First-principles data

Compound  Symmetry  Method  Result  measured
MnNbP  P2_1/m  r2SCAN  electrons per atom (filled shells, Nb 4d) 4.5; band centre from the Fermi level (filled shells, Nb 4d) -3.24 eV; electrons per atom (filled shells, Mn 3d) 5.8; band centre from the Fermi level (filled shells, Mn 3d) -2.57 eV; electrons per atom (filled shells, P 3p) 3.7; band centre from the Fermi level (filled shells, P 3p) -5.48 eV  -
RbMnUS3  Cmcm  r2SCAN+rVV10  mean Bader charge (Rb) 0.83 e; mean Bader charge (Mn) 1.01 e; mean Bader charge (U) 1.94 e; mean Bader charge (S) -1.26 e  -
Heusler AlTaNi2  -  r2SCAN  states at the Fermi level per eV per atom of its element (Ni 3d) 0.52; states at the Fermi level per eV per atom of its element (Ta 5d) 0.66; states at the Fermi level per eV per atom of its element (Al 3p) 0.21  -
PuPbCs2Se4  P2/m  r2SCAN+rVV10 shifted to the HSE06 gap  theoretical onset above band gap 0.28 eV; onset of direct absorption at 10 per μm 1.52 eV; direct absorption at 589 nm 5.6 per μm; efficiency of an ideal solar cell 0.5 μm thick by direct absorption 20.7 %  -
Cd5Mn3Cl16  Cm  r2SCAN+U+rVV10  mean Bader basin volume (Cd) 15.7 Å³; mean Bader basin volume (Mn) 11.3 Å³; mean Bader basin volume (Cl) 29.1 Å³  -
ZnMgRb2Cl6  R-3m  r2SCAN+rVV10 shifted to the HSE06 gap  refractive index at long wavelengths 1.72; electronic permittivity 2.94; refractive index at 589 nm 1.74; birefringence at long wavelengths 0.005; birefringence at 589 nm 0.005; Abbe number 47  -
In8Sr19N7  Fm-3m  r2SCAN+rVV10  elastic constant (C11) 77.6 GPa; elastic constant (C12) 23.7 GPa; elastic constant (C44) 26.8 GPa  -
Fe2Pd6Ga  Fmmm  r2SCAN  mean Bader charge (Fe) 0.80 e; mean Bader charge (Pd) -0.37 e; mean Bader charge (Ga) 0.64 e  -
SiSe2  P2_1/c  HSE06  theoretical least direct gap 3.34 eV; theoretical band gap with spin-orbit coupling 3.11 eV  SiSe2 (phase not stated): band gap 2.4 eV
Ag2IrMg6  P-3m1  r2SCAN  volume 18.3 Å³ per atom  -
K6TlF12  R-3  r2SCAN  electrons per atom (filled shells, F 2p) 5.6; band centre from the valence band top (filled shells, F 2p) -1.32 eV  -
CsSbO3  R-3  r2SCAN+rVV10  nearest neighbours (Sb–O) 2.01 Å; nearest neighbours (Cs–O) 2.78 Å  -